Simulation summary

CrTaS2Se2 in P3m1; optB88-vdW; atomic volume: 19.8 A^3/atom
Zr2NbV2Re in C2/m, (010) biaxial strain, ε = -3%; PBEsol; electronic DOS in a window of about ±0.2 eV centered on the Fermi energy: 1.091 states/eV per atom; strain energy: 26.95 meV per atom; ⟨σ_∥⟩ (tension positive): -8.699 GPa
ScTlSe2 in R-3m; PET-OMat-S (machine-learned potential); atomic volume: 26.6 A^3/atom
Pb2ZrNbO6 in Fm-3m, (001) biaxial strain, ε = +0.8%; PET-MAD-S 1.6 (machine-learned potential); atomic volume: 14.0 A^3/atom
Hf5CN4 in R-3m, +1.5% biaxial strain in the (0001) plane; PBE; electronic DOS in a window of about ±0.2 eV centered on the Fermi energy: 0.285 states/eV per atom; strain energy: 8.399 meV per atom; ⟨σ_∥⟩ (tension positive): 7.444 GPa
YIn2N3 in P-3m1; LDA; elastic stiffness coefficient c33: 329.8 GPa; elastic stiffness coefficient c44: 85.20 GPa; Hill-averaged Poisson ratio: 0.274; aggregate compressional wave velocity V_P: 6.386 km/s; shear sound speed (polycrystalline): 3.561 km/s; Θ_D (elastic): 504.8 K
Li2ZnAl in Fm-3m; PBE (remark: doubtful); average band velocity magnitude at E_F: 11.63 10⁵ m/s
Ti2CoAl in P4/mmm; EAM (force field) (remark: doubtful: it relaxed to a cell whose proportions differ from the given one's by over 8%); bulk elastic modulus: 122 GPa
GeSi7C8 in P3m1; PBE; calculated density: 3.543 g/cm3; avg. NN distance r_NN: 1.902 Å; lattice constant a: 3.113 Å; unit-cell parameter c: 20.40 Å; average distance from the Ge site to its 4 nearest neighbors: 1.951 Å
InBP2 in P-4m2; PET-OMat-S (machine-learned potential); polycrystalline shear modulus in the Voigt-Reuss-Hill approximation: 47.18 GPa; Young's modulus E in the Hill approximation: 121.0 GPa; elastic stiffness coefficient c11: 150.5 GPa; elastic stiffness coefficient c12: 48.38 GPa; elastic stiffness coefficient c13: 66.68 GPa; elastic stiffness coefficient c33: 173.2 GPa
VS2, freestanding sheet, both in-plane lattice constants changed by +0.8%; PBEsol (remark: doubtful: a missing or small moment may come from starting with too little spin, or none); WF: 5.51 eV
LuV3O9 in P21/m; PBE+U; maximum local spin moment: 0.000 μB
SnSiO4 in F-43m, 1.5 GPa; PBEsol (remark: without LO-TO splitting); maximum zone-center phonon frequency (no LO-TO splitting): 1102 cm⁻¹
InGa2AlO6 in R3; HSE06@PBE; theoretical bandgap energy: 4.34 eV
NaAgIBr in R3m; PBE; average electron effective mass: 0.24 m₀
ScInN2 in P4/mmm; PBE; atomic volume: 12.3 A^3/atom